Crystal	Space group	System	Method	Result
BaCa2Sn2Sr	Pmn21, No. 31	-	PBEsol	calculated lowest direct bandgap 0.293 eV
Ga2P2Sr	P63/mmc, No. 194	on the lattice of SrAl2P2	HSE06	calculated lowest direct bandgap 1.168 eV
Al5As4Ga3Sb4	R3m, No. 160	-	r2SCAN+D3(BJ)	calculated bandgap 0.17 eV
TeSe3O	P1	+1% biaxial strain in the (010) plane	r2SCAN50	calculated lowest direct bandgap 4.627 eV
TiNi2Pb	Fm-3m	-	OFR2	formation energy from the elements -0.16 eV/atom
As6Ba3N8O6	P-3, No. 147	-	r2SCAN	formation energy from the elements -0.96 eV/atom
Pb7S2SeTe4	R3m, No. 160	-	r2SCANh	volume 31.4 A^3/atom
In2Al5As4P3	R3m	-	r2SCAN	volume 23.3 A^3/atom